DFT results

| formula | symmetry | case | theory | remark | result |
|---|---|---|---|---|---|
| GaN (gallium mononitride) | - | Cl diffusing interstitially, path: the lowest for long-range travel within one plane, charge -1 | r2SCAN meta-GGA | a rival form or path lies close; not checked against measurements | lowest principal value of the saddle's elastic dipole less the ground state's orientation average (positive if it expands the crystal) 1.8 eV; middle principal value of the saddle's elastic dipole less the ground state's orientation average (positive if it expands the crystal) 6.5 eV; highest principal value of the saddle's elastic dipole less the ground state's orientation average (positive if it expands the crystal) 9.9 eV |
| w-ZnO with a 180° domain wall on (213̄0) | - | IDB* domain wall, kink-to-kink distance 2½ cells, elementary step carried by the kinks already present | r2SCAN+rVV10 | not checked against measurements; small changes of the gap are unreliable | calculated band gap (of a single domain, on the supercell's k-mesh) 1.21 eV; calculated band gap (with the walls, on the supercell's k-mesh) 1.21 eV; valence band edge relative to a single domain's 0.03 eV; conduction band edge relative to a single domain's 0.03 eV |
| amorphous SiBCN with 8% H (modelled as Si28B24N54C8H10) | - | one CH4 molecule, at one cell's lowest site, centred 2.42 Å from the nearest atom of the undisturbed glass, closest contact H to H 2.20 Å | r2SCAN+rVV10 | not checked against measurements; the glass is a bond-switching model; for the intact gas, which may also react with the glass | solution energy (from the free gas, negative if bound) -0.41 eV; zero-point correction to the solution energy 0.05 eV |
| As dangling bond (backed by one Al, one Ga and one In) with added Cl near the interface of Al2O3 on As-terminated In0.5Ga0.5As(001) | - | in In₀.₅Ga₀.₅As, 0.8 Å from the lower As-terminated In₀.₅Ga₀.₅As(001)/Al₂O₃ interface (no. 2) | HSE06 hybrid DFT | one site in one model; the carrier is trapped on other atoms nearby; the site was built around H, so may be tight; a lower structure may be missing; a nearby site is lower; a lower state of another sort isn't counted; not checked against measurements | binding energy (positive if bound) relative to a free Cl atom (charge 0 before and after) 2.24 eV |
| Co at the (11-21)[1-100] symmetric tilt grain boundary in hcp Ru | - | substituting for Ru, 4.77 solute atoms per nm² | r2SCAN + Landauer transport | this method missed its lab check on pure metals' clean boundaries; what a magnetic solute adds depends strongly on the functional; the functionals differ on the solute's moment; may not be converged | specific resistance of one spin channel alone (spin up) 0.970 fΩ m²; specific resistance of one spin channel alone (spin down) 0.825 fΩ m² |
| SiCl(CH₃)₃(ads) → SiCl(CH₃)₂(ads) + CH₃(ads) on Ir(111) | - | - | harmonic transition-state theory on RPBE//rev-vdW-DF2 | a lower path, on which other bonds change too, may exist; the reactant is unbound in this method, so this means little | log10 of the forward rate constant in s⁻¹ (200 °C) -4.0; log10 of the forward rate constant in s⁻¹ (300 °C) -1.3; log10 of the forward rate constant in s⁻¹ (400 °C) 0.6 |
| α-Al2O3 | R-3c | Cl on O's site next to a vacancy of Al, charge -2 | r2SCAN meta-GGA | - | Bader charge of Al (mean over 2 atoms 2.9 Å from the defect's centre) 2.51 e; Bader charge of O (one atom 3.0 Å from the defect's centre) -1.67 e; Bader charge of O (mean over 2 atoms 3.1 Å from the defect's centre) -1.67 e; Bader charge of Al (one atom 3.3 Å from the defect's centre) 2.51 e |
| gas-phase reaction MoF6 + Si(NH2)(OSiH3)3 → Mo(NHSi(OSiH3)3)F5 + HF | - | second reactant: a molecular model of an amino group on oxide; surface modeled: silicon oxynitride | transition-state theory with Eckart tunneling on r2SCAN-D4//ωB97X-D3(BJ) | not checked against measurements | log10 of the rate constant in cm³ molecule⁻¹ s⁻¹ (100 °C, high-pressure limit) -25.6; log10 of the rate constant in cm³ molecule⁻¹ s⁻¹ (200 °C, high-pressure limit) -23.7; log10 of the rate constant in cm³ molecule⁻¹ s⁻¹ (300 °C, high-pressure limit) -22.5; log10 of the rate constant in cm³ molecule⁻¹ s⁻¹ (400 °C, high-pressure limit) -21.6 |
| bond scission in Ta(CH₃)(NH₃)Cl₂* to give Ta(NH₃)Cl₂* and CH₃* on the N-terminated ε-TaN(101̄1) slab | - | - | RPBE//rev-vdW-DF2 | - | activation barrier from the adsorbed reactant 0.39 eV |
| alpha-germanium(II) selenide | Pnma, No. 62 | Ge-site Ta (Ta_Ge) | HSE06 hybrid DFT | spin-orbit coupling matters here, and is left out; less sure for a partly filled d or f shell; a charge may not be stable | transition level above valence band (-1/-2) 1.34 eV; transition level below conduction band (-1/-2) 0.03 eV |
| La,Y-codoped polar orthorhombic (Pca2_1) Hf₀.₅Zr₀.₅O₂ with La on 3.12% and Y on 3.12% of the cation sites and compensating vacancies on 1.56% of the O sites | - | stress-free, one Hf₁₅Zr₁₅LaYO₆₃ SQS, monodomain, 1 = long axis, 3 = polarization direction with fluorite as the nonpolar reference | DFT-LDA | not checked against measurements | elastic constant C44 87 GPa; elastic constant C55 88 GPa; elastic constant C66 121 GPa |
| O interstitial in amorphous In-Ga-Zn-O (In:Ga:Zn = 1:3:2) | - | site with a peroxide configuration at q = 0, O–Ga and O–In bonds of 1.89 and 2.13 Å on one O and 1.93 and 2.55 Å on the other, respectively | HSE06 (relaxed in HSE06) | a learned potential made the glass; not checked against measurements, and a related check on crystals missed; one site in one model | effective correlation energy U -1.03 eV |
| the gas-phase dissociation GeHFCl → GeFCl + H | - | - | ωB97M-V//ωB97X-D3(BJ) | not checked against measurements | bond dissociation energy at 0 K 1.09 eV |
| aqueous reaction HF + H16OSi10 (SMILES O[SiH]1[SiH]2[SiH2][SiH]3[SiH2][SiH]([SiH2]2)[SiH2][SiH]1[SiH2]3) → H17FOSi10 (SMILES O[SiH](F)[SiH]1[SiH2][SiH]2[SiH2][SiH2][SiH2][SiH]([SiH2]2)[SiH2]1) | - | undissociated solutes at 1 mol L⁻¹ in pure water, no explicit solvent molecules | ωB97M-V/C-PCM//B3LYP-D4 | checked against only a few measurements | Gibbs energy of reaction at 25 °C -92.9 kJ/mol |
| isolated system of one neutral lanthanum atom and one neutral iridium atom | - | lowest electronic state found, relative to the separated-atom limit | scalar-relativistic PBE0 | not checked against measurements | interaction energy (0.9 Å apart) 522.1 eV; interaction energy (1 Å apart) 319.2 eV |
| α-cristobalite SiO₂(101) slab terminated by 4.9 single Si–OH groups per nm² of surface | - | etch step (*CH2)(*O)2SiF + H2O(g) → (*CH2)(*O)SiF(OH) + *OH (H2O breaking the Si-O back bond; CH2 in place of one of the site's O neighbours), 1.63 nm² supercell | HSE06-D3(BJ)//r2SCAN+rVV10 | not checked against measurements | adsorption energy before reaction (negative if bound) -0.62 eV; reaction energy (from the separated reactants to the product) 0.00 eV; reaction energy (from the separated reactants to the product, at the best site found) -0.08 eV |
| reaction MoCp(CO)2(NO)* → MoCp(CO)2* + NO* on Mo(321) | - | - | optB88-vdW//rev-vdW-DF2 | this method puts whole depositions too far uphill | reaction energy (each species adsorbed separately) -0.11 eV |
| single Fe atom on suspended single-layer 1H-MoTe₂ with one V_Te in the top face | - | - | r2SCAN+rVV10 | this method missed its lab check | binding energy (at its deepest site, against the free atom, positive if bound) 4.31 eV; energy relative to the free atom (at the transition state for passing through) -1.43 eV; energy relative to bulk Fe (at its deepest site) 0.57 eV; energy relative to bulk Fe (at the transition state for passing through) 3.46 eV; energy relative to an adatom on the pristine sheet (at its deepest site) -2.77 eV; energy relative to an adatom on the pristine sheet (at the transition state for passing through) 0.11 eV |
| clean W(110) surface | - | dichlorobis(cyclopentadienyl)hafnium adsorbed on a full inhibitor layer of aniline (bound by aniline → C6H6N* + ½ H2; 2.0 per nm²), 1.48 nm² surface unit cell | r2SCAN+rVV10 | not checked against measurements | molecular adsorption energy (negative if bound) -1.04 eV |
| isolated system of one neutral indium atom and one neutral xenon atom | - | lowest electronic state found, relative to the separated-atom limit | scalar-relativistic r2SCAN | not checked against measurements | interaction energy (0.8 Å apart) 756.9 eV; interaction energy (0.9 Å apart) 483.6 eV; interaction energy (1 Å apart) 308.9 eV; interaction energy (1.1 Å apart) 200.3 eV; interaction energy (1.2 Å apart) 132.9 eV; interaction energy (1.3 Å apart) 90.34 eV |
| amorphous In-Zn oxide (In:Zn = 1:5) | - | O atom (bonded to 4 Zn; 2.86 Å from the defect) at interstitial H (charge -1; as H on metal; nearest metals Zn at 1.6 Å, Zn at 1.7 Å, Zn at 2.4 Å, Zn at 2.6 Å and Zn at 3.1 Å) | r2SCAN meta-GGA | not checked against measurements; a learned potential made the glass; usually not the lowest form at this charge; without the cell's charged background, about 0.2 eV higher per unit of positive charge; with the core hole its sign may differ | initial-state O 1s binding-energy shift (relative to its element's mean in the defect-free film) -0.31 eV; initial-state O 1s binding-energy shift (relative to the same atom without the defect) 0.04 eV |
| amorphous In-Ga-Zn oxide (In:Ga:Zn = 3:1:1) | - | In atom (with a share of the trapped electrons; neighbours O at 2.12, 2.12, 2.32 and 2.50 Å; nearest metal Ga at 2.71 Å; 1.69 Å from the defect) at an O vacancy (charge 0; the missing O was bonded to 3 In and 1 Ga; nearest metals In at 1.7 Å, Ga at 1.7 Å, In at 2.6 Å, In at 2.8 Å and In at 3.5 Å) | LAK ΔSCF on r2SCAN geometries | not checked against measurements; a learned potential made the glass | core-level In 3d binding-energy shift (relative to its element's mean in the defect-free film) -0.27 eV |
| underdense amorphous InGaZnO₄ of density 5.53 g/cm³ | - | O atom (bonded to 1 In, 1 Ga and 2 Zn at 1.95 to 2.14 Å), melt-quench model no. 7, without defects | r2SCAN with semicore states | such values missed their lab check; a learned potential made the glass | quadrupole coupling C_Q of ¹⁷O 1.95 MHz |
| Al(CH₃)₂Cl₂* + Ti(CH₃)Cl₂* -> Ti(CH₃)₂Cl₂* + Al(CH₃)Cl₂* on Al-terminated Al₃Ti (110) | - | - | harmonic transition-state theory on RPBE//rev-vdW-DF2 | close to its periodic image, so may depend on the cell's size; only an estimate, as no saddle converged | log10 of the forward rate constant in s⁻¹ (200 °C, per site at unit coverages) -0.5; log10 of the forward rate constant in s⁻¹ (300 °C, per site at unit coverages) 1.6; log10 of the forward rate constant in s⁻¹ (400 °C, per site at unit coverages) 3.0; log10 of the backward rate constant in s⁻¹ (300 °C, per site at unit coverages) 0.9 |